Computed values

At the rev-vdW-DF2 level, C2H6* dissociation to 2 CH3* on Ir(100) (remark: this method missed its lab check; only an estimate, as no saddle converged) shows an activation energy from the adsorbed reactant of 1.44 eV and a transition-state level on the energy profile, with the gas-phase reactant as zero of 1.14 eV.